Computed values

Calculations on rock-salt YN (Fm-3m) (+1.5% biaxial strain in the (001) plane, other dimensions held) with vdW-DF yield a strain energy E<sub>s</sub> of 7.511 meV/atom and an average in-plane normal stress (+ tensile, − compressive) of 5.115 GPa. Calculations on ordered Mg<sub>0.4</sub>Zn<sub>0.6</sub>O (I-4m2, no. 119) (-2% biaxial strain in the (001) plane) with DFT (r2SCAN) yield a strain energy E<sub>s</sub> of 3.749 meV/atom and an average in-plane normal stress (+ tensile, − compressive) of -2.499 GPa. Calculations on Na<sub>3</sub>H<sub>2</sub>At (I4/mmm, no. 139) (-2% biaxial strain in the (001) plane) with DFT-PBEsol yield a strain energy E<sub>s</sub> of 3.167 meV/atom and an average in-plane normal stress (+ tensile, − compressive) of -1.224 GPa. With GFN1-xTB (tight binding), we obtain for B<sub>2</sub>NP (P-4m2, no. 115) (+3% biaxial strain in the (110) plane) a strain energy E<sub>s</sub> of 23.14 meV/atom and an average in-plane normal stress (+ tensile, − compressive) of 13.54 GPa. Calculations on Ba<sub>2</sub>SnPbO<sub>6</sub> (C2/m, no. 12) (+2% uniaxial strain along [100], other dimensions held) with MACE-MPA-0 (machine-learned potential) yield a strain energy E<sub>s</sub> of 3.722 meV/atom and a uniaxial normal stress (compression negative) of 3.766 GPa. With PET-OMat-S (machine-learned potential), we obtain for YZrIr<sub>2</sub>Al (I-4m2, no. 119) (+1.2% uniaxial strain along [001]) a strain energy E<sub>s</sub> of 1.188 meV/atom and a uniaxial normal stress (compression negative) of 1.573 GPa. With GFN1-xTB (tight binding), we obtain for rock-salt InP (Fm-3m) (+1% biaxial strain in the (110) plane, other dimensions held) a strain energy E<sub>s</sub> of 3.072 meV/atom and an average in-plane normal stress (+ tensile, − compressive) of 2.213 GPa. With BEEF-vdW, we obtain for In3Ga2As4Sb (R3m) (+2% biaxial strain in the (0001) plane) a strain energy E<sub>s</sub> of 6.574 meV/atom and an average in-plane normal stress (+ tensile, − compressive) of 1.783 GPa. Calculations on wurtzite BeSe (-1.5% biaxial strain in the (11-20) plane) with mBEEF yield a strain energy E<sub>s</sub> of 4.797 meV/atom and an average in-plane normal stress (+ tensile, − compressive) of -2.951 GPa. With HSE03+SOC, we obtain for TaNb<sub>3</sub>As<sub>2</sub>P<sub>2</sub> (Cm, no. 8) (-1.2% biaxial strain in the (001) plane) a strain energy E<sub>s</sub> of 4.512 meV/atom and an average in-plane normal stress (+ tensile, − compressive) of -3.738 GPa. With MACE-MPA-0 (machine-learned potential), we obtain for Cd<sub>3</sub>SnSe<sub>4</sub> (I-42m, no. 121) (+1% uniaxial strain along [100]) a strain energy E<sub>s</sub> of 0.129 meV/atom and a uniaxial normal stress (compression negative) of 0.130 GPa. With DFT (r2SCAN), we obtain for ordered CdS<sub>0.5</sub>Te<sub>0.5</sub> (P-4m2, no. 115) (+3.6% uniaxial strain along [100], other dimensions held) a strain energy E<sub>s</sub> of 8.076 meV/atom and a uniaxial normal stress (compression negative) of 2.585 GPa.